## Gd(OH)2Cl [P2_1/m, no. 11]
HSE06 hybrid DFT results
calculated lowest direct bandgap: 6.37 eV